Simulation summary

Compound & Space group & Method & Remark & Enthalpy of formation [eV atom⁻¹] \\
\hline
AgCuAl2Te4 & I-42m & HSE06 & - & -0.48 \\
Cd2ZnSSe2 & P3m1 & r2SCAN & - & -0.78 \\
Hf2MgC & P63/mmc & SCAN & - & -0.55 \\
CuLuSrS3 & Cmcm & r2SCAN & - & -1.93 \\
Sn3Pb5 & P-43m & PET-MAD-S 1.6 (machine-learned potential) & - & 0.14 \\
Zn2AuAgZr2 & P-6m2 & r2SCAN & - & -0.35 \\
GaAg3Ca2 & Cm & optB88-vdW & doubtful: it includes the strain energy of another functional's geometry & -0.38 \\
ordered In0.5Ga0.5As0.75Sb0.25 & Amm2 & r2SCAN+SOC & - & -0.33 \\
Li2MgSiSe4 & I-42m & r2SCAN & - & -1.13 \\
In3As2 & P-3m1 & SOGGA11 & - & -0.08 \\
MgSbSe2Br & C2/m & PBEsol & - & -0.87 \\
Al2GaFe3 & P4/mmm & r2SCAN & doubtful: it relaxed to a cell whose proportions differ from the given one's by over 8% & -0.09 \\
Sn2Rh3IrTi2 & C222 & r2SCAN & - & -0.76 \\
FrCsAg2Te2 & P-3m1 & r2SCAN+SOC & - & -0.76 \\
Li2LuYSe4 & P2/m & PET-MAD-S 1.6 (machine-learned potential) & - & -1.95 \\
LuAsO4 & P4/nbm & LDA & doubtful: it includes the strain energy of another functional's geometry & -2.61 \\